First-principles data

crystal & space group & system & functional & remark & result & experiment \\
\hline
CuGaI$_{4}$ & I-4 & - & DFT (LDA) & - & hole mass (harmonic mean over directions) 0.688 m_e & - \\
ZnSe & R3m & with the lattice vectors of ZnS & DFT (LDA) & - & hole mass (harmonic mean over directions) 0.281 m_e & unstrained ZnSe (phase not stated): hole mass 0.6 m_e (300 K, zincblende and wurtzite not distinguished) \\
ordered WS$_{0.5}$Se$_{1.5}$ & - & freestanding sheet, +0.8% in-plane uniaxial strain perpendicular to the shortest lattice vector & DFT-r2SCAN & - & hole mass (harmonic mean over directions) 0.414 m_e; energy relative to the unstrained cell 0.751 meV/atom; uniaxial stress, positive in tension 1.006 N/m & - \\
ZrSi$_{7}$C$_{8}$ & P3m1 & - & DFT-PBEsol & - & hole mass (harmonic mean over directions) 0.295 m_e & - \\
TiSiN$_{2}$O & Cc & at 8 GPa & MS2 & doubtful & hole mass (harmonic mean over directions) 2.927 m_e & - \\
ordered Mg$_{0.5}$Zn$_{0.5}$O & P3m1 & -3% (10-10) biaxial strain, out-of-plane dimension fixed & DFT-r2SCAN & - & hole mass (harmonic mean over directions) 1.286 m_e; energy relative to the unstrained cell 24.88 meV/atom; mean in-plane stress, positive in tension -15.02 GPa & - \\
Li2SnTeO6 & R3 & - & DFT-PBEsol & - & hole mass (harmonic mean over directions) 2.360 m_e & - \\
27R-SiC & R3m & +3% (0001) biaxial strain, out-of-plane dimension fixed & LAK & - & hole mass (harmonic mean over directions) 0.504 m_e & unstrained SiC (α, hexagonal, P63mc): hole mass 1 m_e \\